At the r2SCAN level, monoclinic MgCd<sub>2</sub>NpO<sub>6</sub> [P2<sub>1</sub>/c] shows an electron m* at 4° relative to the c axis of 7.4 m₀, an effective mass of electrons at an angle of 4° to the normal of the (100) plane of 10 m₀ and a conduction-band effective mass along b of 18 m₀.

At the r2SCAN level, tetragonal ScHfIn<sub>2</sub> [P4/mmm] shows a mean atomic volume of 21.7 A^3/atom.

According to r2SCAN, orthorhombic Mg<sub>6</sub>NiCu [Amm2] has a number of 3d electrons per nickel atom in filled states of 9.1, an occupied Ni 3d band center relative to the Fermi level of -1.33 eV, a number of 3d electrons per copper atom in filled states of 9.9 and an occupied Cu 3d band center relative to the Fermi level of -3.09 eV.

At the r2SCAN + spin-orbit coupling level, tetragonal Tl<sub>2</sub>HgCl<sub>2</sub>F<sub>2</sub> [I4/mmm] shows a spin-splitting energy ΔE (VB) of 0.00 meV, a linear spin-splitting coefficient for holes of 0.00 eV Å, a conduction-band spin splitting Δ<sub>c</sub> of 0.00 meV and a coefficient α of the linear-in-k spin splitting in the conduction band of 0.00 eV Å.